Calculated properties

Crystal  Space group  System  Method  Remark  Result
BaSrZn2  P4/mmm  neutral barium vacancy defect, simulation box of 32 atoms  DFT-HSE06  -  DOS near E_F (about ±0.4 eV) 0.725 states/eV per atom
CaGe2  P-3m1  Y substituting for Ca (7-fold site), 1 in 12  DFT-r2SCAN  -  DOS near E_F (about ±0.4 eV) 0.263 states/eV per atom
ScIr3B2  P6/mmm  Mg substituting for Sc, 11.1% Mg  HSE03  doubtful: the cells may differ in a second way, such as a distortion that only some of them made, so their differences needn't come from the stated change  DOS near E_F (about ±0.4 eV) 0.181 states/eV per atom
delta-Sb2Te  -  sulfur substituting for tellurium (3-fold site), 1 out of 12  rVV10  doubtful  DOS near E_F (about ±0.4 eV) 0.169 states/eV per atom
IrNZr3  Cmcm  neutral zirconium-on-iridium antisite defect, simulation box of 30 atoms  HSEsol  -  DOS near E_F (about ±0.4 eV) 0.443 states/eV per atom
HfZr2Ti3N6  P2/m  B substituting for N (next to 4 Ti and 2 Zr), 1 in 12  DFT-r2SCAN  -  DOS near E_F (about ±0.4 eV) 0.385 states/eV per atom
N5Nb2Ta3  P-6m2  neutral nitrogen vacancy defect (next to 3 Nb and 3 Ta), simulation box of 40 atoms  r2SCAN+SOC  -  DOS near E_F (about ±0.4 eV) 0.166 states/eV per atom
Mo6Nb5Ti  Immm  -  vdW-DF3-opt2  -  DOS near E_F (about ±0.4 eV) 0.884 states/eV per atom
Co5NbRuW  Pmm2  neutral niobium vacancy defect, simulation box of 32 atoms  TM  -  DOS near E_F (about ±0.4 eV) 1.128 states/eV per atom
Ni7Ta  P-6m2  neutral nitrogen interstitial defect, simulation box of 24 atoms  r2SCAN+SOC  -  DOS near E_F (about ±0.4 eV) 1.090 states/eV per atom
HfTaSnSe6  Cm  -  r2SCAN+D3(BJ)  -  DOS near E_F (about ±0.4 eV) 0.257 states/eV per atom
AgCa2In8  P4/mmm  zinc substituting for indium (site 2 of 3), 1 out of 32  BEEF-vdW  -  DOS near E_F (about ±0.4 eV) 0.444 states/eV per atom
monoclinic Pt3Si  -  iridium substituting for platinum (site 2 of 3), 1 out of 24  HSEsol  -  DOS near E_F (about ±0.4 eV) 0.253 states/eV per atom
Pt3Se5Te3Zr  P3m1  neutral selenium vacancy defect (site 1 of 5), simulation box of 36 atoms  BEEF-vdW  -  DOS near E_F (about ±0.4 eV) 0.371 states/eV per atom
CaCuMg  Pbcm  -  DFT-r2SCAN  -  DOS near E_F (about ±0.4 eV) 0.481 states/eV per atom
O8Ti2VW  Cmmm  nitrogen substituting for oxygen (next to 2 Ti and 1 V), 1 out of 16  DFT-PBEsol  not the ground state  DOS near E_F (about ±0.4 eV) 0.442 states/eV per atom; spin polarization near the Fermi level 47.85 %; total spin moment m_s of the cell 4.659 Bohr magnetons; largest local spin magnetic moment μ_spin 1.477 Bohr magnetons
Mo4Nb3Ti  Pmmm  tantalum substituting for niobium (site 1 of 2), 1 out of 12  r2SCAN+SOC  -  DOS near E_F (about ±0.4 eV) 0.939 states/eV per atom
Y2Au2Pb  P42/mnm  (100) surface, 15.9 Å film  DFT-r2SCAN  -  DOS near E_F (about ±0.4 eV) 0.526 states/eV per atom
CN3NbW3  P-6m2  tantalum substituting for tungsten, 1 out of 9  vdW-DF3-opt1  -  DOS near E_F (about ±0.4 eV) 0.327 states/eV per atom
rhombohedral Al8Mn5  -  -  BEEF-vdW  -  DOS near E_F (about ±0.4 eV) 0.751 states/eV per atom; spin polarization near the Fermi level -8.83 %; largest local spin magnetic moment μ_spin 2.542 Bohr magnetons
C3NbTa2W  R3m  titanium substituting for niobium, 1 out of 4  DFT-PBEsol  -  DOS near E_F (about ±0.4 eV) 0.394 states/eV per atom
Te12Th7  P-6  neutral tellurium vacancy defect (site 1 of 4), simulation box of 38 atoms  DFT-HSE06  -  DOS near E_F (about ±0.4 eV) 0.265 states/eV per atom
As2In7Sb5  C2/m  tin substituting for arsenic, 1 out of 6  r2SCAN+SOC  -  DOS near E_F (about ±0.4 eV) 0.507 states/eV per atom
B4Co2FeNi  Pm  aluminum substituting for boron (site 3 of 4), 1 out of 16  DFT-PBEsol  -  DOS near E_F (about ±0.4 eV) 0.374 states/eV per atom